Simulation summary

Calculations on BaNb4O6 in P4/mmm with DFT-r2SCAN yield a product of λ and the phonons' mean square energy in r2SCAN, with any correction for spin-orbit coupling of 352 meV² and a logarithmic mean energy of the phonons that couple of 29.5 meV.